DFT results

PBEsol on r²SCAN geometries gives an added V atom in a-SiO₂ (most stable site in each amorphous cell, cell-averaged) (remark: not checked against measurements; a learned potential made the glass) a transition level ε(2+/3+) measured from the VBM of 0.19 eV, a transition level ε(+/2+) measured from the VBM of 2.72 eV and a transition level ε(0/+) measured from the VBM of 3.23 eV.

DFT-HSE06 gives a Li atom occupying a Mo lattice site in 2H-molybdenum disulphide (P6₃/mmc) (remark: a lower state may be missing) a transition level ε(2-/-) measured from the VBM of 0.89 eV and a transition level ε(2-/-) measured down from the CBM of 0.56 eV.

DD-r²SCAN predicts that F on O's site next to interstitial H in alpha-quartz GeO2 (P3121) (in its lowest form at each charge) (remark: the pair may not be bound; not checked against measurements) has a transition level ε(0/2+) measured from the VBM of 4.65 eV, a linear pressure coefficient of ε(+2/0) − E_VBM of 56 meV/GPa and a rate of change with pressure of EC − ET for the (+2/0) level of -8 meV/GPa.

DFT-HSE06 gives a Mg atom occupying a C lattice site in 4H-silicon carbide (P6₃mc) (lattice site of multiplicity 2 and Wyckoff letter a, bonded to 4 Si, bond lengths averaging 1.89 Å) (remark: the host's gap may be too narrow) a transition level ε(3+/4+) measured from the VBM of 0.74 eV, a transition level ε(3+/4+) measured down from the CBM of 2.40 eV, a transition level ε(2+/3+) measured from the VBM of 1.23 eV, a transition level ε(2+/3+) measured down from the CBM of 1.91 eV, a transition level ε(0/2+) measured from the VBM of 1.83 eV and a transition level ε(0/2+) measured down from the CBM of 1.30 eV.

DD-RSH-CAM predicts that a vanadium atom occupying a Si lattice site in alpha-silicon nitride (P31c) (6c Wyckoff site, 4 N neighbors, mean distance 1.74 Å) (remark: less sure for a partly filled d or f shell; the carriers may be the host's own; a charge may not be stable; this method missed its lab check) has a transition level ε(2-/-) measured from the VBM of 6.21 eV and a transition level ε(2-/-) measured down from the CBM of 1.04 eV.

HISS gives a lattice vacancy in cubic diamond (carbon) (M_tot = 2 μ_B at q = 0, M_tot = 3 μ_B at q = -1, metastable state at q = 0) (remark: this method missed its lab check) a transition level ε(-/0) measured from the VBM of 2.51 eV and a transition level ε(-/0) measured down from the CBM of 3.51 eV.

DFT-r2SCAN predicts that an O vacancy defect next to an O vacancy defect in rhombohedral perovskite LAO (most stable geometry for each charge state) (remark: not checked against measurements) has a transition level ε(0/+) measured from the VBM of 3.20 eV.

DD-r²SCAN predicts that Se on Si's site next to interstitial O in diamond cubic Si (Fd-3m) (net spin 0 μB at charge +2 and 1 μB at charge +1) has a transition level ε(+/2+) measured from the VBM of 0.52 eV and a transition level ε(+/2+) measured down from the CBM of 0.63 eV.

DD-RSH-CAM predicts that a Si interstitial in corundum-type gallium(III) oxide (remark: a lower state may be missing; the host's gap may be too wide; this method missed its lab check) has a transition level ε(2+/4+) measured from the VBM of 4.95 eV, a transition level ε(2+/4+) measured down from the CBM of 0.95 eV, a transition level ε(0/2+) measured from the VBM of 5.73 eV and a transition level ε(0/2+) measured down from the CBM of 0.17 eV.

r²SCAN+rVV10+SOC predicts that interstitial Te inside the layer in free-standing monolayer GaTe (remark: the same atoms are lower as another defect; such values missed their lab check) has a transition level ε(0/+) measured from the VBM of -0.25 eV, a transition level ε(0/+) measured down from the CBM of 1.96 eV, a (+1/0) charge transition level relative to the vacuum level of -5.65 eV, a transition level ε(2-/0) measured from the VBM of 1.92 eV, a transition level ε(2-/0) measured down from the CBM of -0.21 eV and a (0/-2) charge transition level relative to the vacuum level of -3.49 eV.

dielectric-dependent range-separated hybrid r²SCAN predicts that aluminum ad-atom on a single freestanding sheet of 2H-phase WSe₂ (remark: such values missed their lab check) has a transition level ε(0/+) measured from the VBM of 1.76 eV, a transition level ε(0/+) measured down from the CBM of 0.82 eV, a (+1/0) charge transition level relative to the vacuum level of -4.01 eV, a transition level ε(-/0) measured from the VBM of 2.44 eV, a transition level ε(-/0) measured down from the CBM of 0.14 eV and a (0/-1) charge transition level relative to the vacuum level of -3.33 eV.

DFT-r2SCAN predicts that a Sb atom occupying an Al lattice site in corundum (aluminum oxide) (spin magnetic moments of 0 and 1 μB in charge states +2 and +1, respectively) (remark: one charge is never the lowest (negative U); this method missed its lab check) has a transition level ε(+/2+) measured from the VBM of 3.50 eV and a transition level ε(+/2+) measured down from the CBM of 3.65 eV.

DFT-HSE06 predicts that a Ti atom occupying a Mo lattice site in 2H-molybdenum diselenide (P6₃/mmc) (remark: less sure for a partly filled d or f shell; a lower state may be missing; this method missed its lab check) has a transition level ε(-/0) measured from the VBM of 0.27 eV and a transition level ε(-/0) measured down from the CBM of 1.14 eV.

DFT-HSE06 predicts that an As atom occupying a B lattice site in Al₇BN₈ (Cm) (atomically ordered alloy) (remark: the host's gap may be too narrow) has a transition level ε(0/2+) measured from the VBM of 2.61 eV, a transition level ε(0/2+) measured down from the CBM of 2.45 eV, a transition level ε(2-/0) measured from the VBM of 3.85 eV and a transition level ε(2-/0) measured down from the CBM of 1.20 eV.

r²SCAN with HSE06 band edges gives a N atom occupying a F lattice site in α-aluminium fluoride (R3̄c) (remark: the host's gap may be too narrow) a transition level ε(0/+) measured from the VBM of 2.71 eV, a transition level ε(0/+) measured down from the CBM of 7.80 eV, a transition level ε(-/0) measured from the VBM of 7.03 eV and a transition level ε(-/0) measured down from the CBM of 3.49 eV.

rev-vdW-DF2 predicts that Zn on B's site in free-standing monolayer h-BN (remark: such values missed their lab check) has a transition level ε(0/+) measured from the VBM of -0.46 eV, a (+1/0) charge transition level relative to the vacuum level of -6.43 eV, a transition level ε(-/0) measured from the VBM of 1.38 eV and a (0/-1) charge transition level relative to the vacuum level of -4.59 eV.

DD-RSH-CAM gives a Co atom occupying a Mg lattice site in magnesium aluminum oxide spinel (Fd3̄m) (remark: less sure for a partly filled d or f shell; a charge may not be stable; the host's gap may be too wide; this method missed its lab check) a transition level ε(-/0) measured from the VBM of 9.19 eV and a transition level ε(-/0) measured down from the CBM of 0.05 eV.

DFT-HSE06 gives C on O's site next to N on O's site in monoclinic HfO2 (P21/c) (in its lowest form at each charge) (remark: its two charges lie on unlike sites or axes; not checked against measurements) a transition level ε(+/2+) measured from the VBM of 3.21 eV, a linear pressure coefficient of ε(+2/+1) − E_VBM of -8 meV/GPa and a rate of change with pressure of EC − ET for the (+2/+1) level of 8 meV/GPa.

dielectric-dependent range-separated hybrid r²SCAN predicts that SH on Se's site in free-standing monolayer InSe (remark: depends on the cell's size; one charge is never the lowest in HSE06 (negative U); such values missed their lab check) has a transition level ε(-/0) measured from the VBM of 1.74 eV, a transition level ε(-/0) measured down from the CBM of 1.44 eV and a (0/-1) charge transition level relative to the vacuum level of -5.20 eV.

r²SCAN+rVV10 with HSE06 band edges + a hydrogenic model with r²SCAN's band mass predicts that Na on Zn's site in ZnTe (F-43m) (remark: spin-orbit coupling matters here, and is left out; this method missed its lab check) has a transition level ε(-/0) measured from the VBM of 0.07 eV and a transition level ε(-/0) measured down from the CBM of 2.25 eV. Experiment gives ZnTe (F-43m) a defect level above the valence band of 62.8 meV, or 0.0628 eV (for Na, acceptor).

DD-RSH-CAM + a hydrogenic model with r²SCAN's band mass predicts that Cu on Ge's site in Ge4Se3S (P-1) (an ordered alloy, on the 2i site with 1 S + 2 Se neighbours at a mean 2.53 Å) (remark: less sure for a partly filled d or f shell; this method missed its lab check) has a transition level ε(-/0) measured from the VBM of 0.04 eV and a transition level ε(-/0) measured down from the CBM of 1.37 eV.

r²SCAN with HSE06 band edges predicts that C on O's site in Cu2O (Pn-3m) (remark: spin-orbit coupling matters here, and is left out; the carriers probably lie mostly on the host's atoms) has a transition level ε(-/0) measured from the VBM of 1.27 eV and a transition level ε(-/0) measured down from the CBM of 0.77 eV.

DFT-HSE06 gives interstitial Pd in wurtzite ZnO (P63mc) (remark: a lower state may be missing; less sure for a partly filled d or f shell; the host's gap may be too narrow; this method missed its lab check) a transition level ε(+/2+) measured from the VBM of 0.88 eV, a transition level ε(+/2+) measured down from the CBM of 1.66 eV, a transition level ε(0/+) measured from the VBM of 1.73 eV and a transition level ε(0/+) measured down from the CBM of 0.81 eV.

DFT-HSE06 gives a Ru interstitial in CuAu-I GaAlAs₂ (atomically ordered alloy) (remark: a lower state may be missing; less sure for a partly filled d or f shell; this method missed its lab check) a transition level ε(+/2+) measured from the VBM of 0.37 eV, a transition level ε(+/2+) measured down from the CBM of 1.48 eV, a transition level ε(0/+) measured from the VBM of 0.77 eV and a transition level ε(0/+) measured down from the CBM of 1.07 eV.